Calculated properties

Within r²SCAN, the (001) surface plane of V2TiC2 (No. 71) (top layer a half-occupied layer of Ti, then C) is found to have a surface energy of 3.04 J/m².
The (110) surface plane of MoBaOF4 (No. 57) (top layer F, then Ba) was studied in r²SCAN+U, where its surface energy equals 0.42 J/m².
The (110) surface of Ba4P2O (Cmce) (ending in Ba over Ba and P) was studied in r²SCAN+rVV10, where its surface energy equals 0.75 J/m².
The (10-10) surface plane of ZrHfSbP (No. 186) (top layer Sb (out of HfZrSb), then HfZr (out of HfZrSb) and 2 P) was studied in r²SCAN, where its surface energy equals 1.26 J/m².
Within r²SCAN+rVV10, the (1110) surface plane of Hg2Mg3Se5 (No. 119) (top layer Hg2Mg3Se5, then Hg2Mg3Se5) is found to have a surface energy of 0.49 J/m².
Within r²SCAN, the (102) surface plane of GaMnSe3 (No. 62) (top layer Se, then Se) is found to have a surface energy of 0.22 J/m².
Within r²SCAN, the (0001) surface of ScHfAu2Ga2 (P-6m2) (ending in half a plane of Sc over Au) is found to have a surface energy of 1.37 J/m².
Within r²SCAN, the (001) surface plane of pre-perovskite TiPbO3 (No. 87) (top layer a half-occupied layer of TiPbO3, then TiPbO3) is found to have a surface energy of 0.74 J/m².
The (010) surface plane of Mo2Zn3O9 (No. 11) (top layer a half-occupied layer of Zn, then 2 O) was studied in r²SCAN, where its surface energy equals 0.52 J/m².
The (10-10) surface plane of Sc3AsP2 (No. 164) (top layer Sc (out of ScP), then P (out of ScP) and ScAs) was studied in r²SCAN, where its surface energy equals 1.71 J/m².
The (101) surface plane of CoErSi (No. 62) (top layer Er, then ErSi) was studied in r²SCAN, where its surface energy equals 1.31 J/m².
The (100) surface plane of zeta phase Zn13Fe (top layer Zn, then 2 Zn) was studied in r²SCAN, where its surface energy equals 1.07 J/m².
Within r²SCAN, the (001) surface plane of CaS3O10 (No. 14) (top layer O (out of 3 O), then O, S, O, 2 O (out of 3 O), SO, O, O, CaO2, 2 S, CaO2, O, O, SO, 3 O, O, S, O, O, S, O, 3 O, SO and 2 O) is found to have a surface energy of 0.17 J/m².
Within r²SCAN, the (0001) surface of Sr3GaN3 (P63/m) (ending in Sr3GaN3 over Sr3GaN3) is found to have a surface energy of 0.60 J/m².
The (110) surface plane of Fe3Si (No. 225) (top layer Fe3Si, then Fe3Si) was studied in r²SCAN, where its surface energy equals 2.13 J/m².
Within r²SCAN, the (011) surface plane of MgCa4S5 (No. 71) (top layer a half-occupied layer of Mg, then S) is found to have a surface energy of 0.67 J/m².